* ZrAl3-type Pd3In: r²SCAN lattice parameter a 4.086 Å, length of lattice vector c 15.30 Å, calculated density 11.28 g cm⁻³, average nearest-neighbor distance 2.794 Å
* tetragonal Ag2ZnPbSe4 [I-42m], at 3 gigapascals: r²SCAN lattice parameter a 5.771 Å, length of lattice vector c 12.36 Å, calculated density 6.487 g cm⁻³, average nearest-neighbor distance 2.494 Å, mean distance d_avg of the 4 nearest atoms from the Se site 2.563 Å
* rhombohedral WSSe [R3m], (0001)-plane biaxial strain: +0.5%: r²SCAN+D3(BJ) lattice parameter a 3.251 Å, length of lattice vector c 18.97 Å, calculated density 8.460 g cm⁻³, average nearest-neighbor distance 2.453 Å, shortest W–neighbor distance in the first coordination shell 2.415 Å, maximum first-shell bond length around tungsten 2.528 Å
* monoclinic Be4Si3CN8 [C2], uniaxially strained by -3.6% along [001]: r²SCAN lattice parameter a 8.660 Å, cell length b 6.779 Å, length of lattice vector c 5.401 Å, calculated density 3.213 g cm⁻³, average nearest-neighbor distance 1.615 Å, shortest Be–neighbor distance in the first coordination shell 1.608 Å
* trigonal TlCdRhI6 [P312]: HSE lattice parameter a 7.398 Å, length of lattice vector c 7.656 Å, calculated density 5.404 g cm⁻³, average nearest-neighbor distance 2.809 Å
* MgLaPdSi2 [I-4m2]: r²SCAN lattice parameter a 4.222 Å, length of lattice vector c 10.84 Å, calculated density 5.598 g cm⁻³, average nearest-neighbor distance 2.635 Å
* orthorhombic Ti2VAlN2 [Imm2]: r²SCAN lattice parameter a 3.984 Å, cell length b 4.175 Å, length of lattice vector c 8.459 Å, calculated density 4.760 g cm⁻³, average nearest-neighbor distance 2.004 Å
* Ti5In [P-62m]: r²SCAN lattice parameter a 5.099 Å, length of lattice vector c 4.757 Å, calculated density 5.489 g cm⁻³, average nearest-neighbor distance 2.914 Å, shortest Ti–neighbor distance in the first coordination shell 2.904 Å, maximum first-shell bond length around titanium 2.964 Å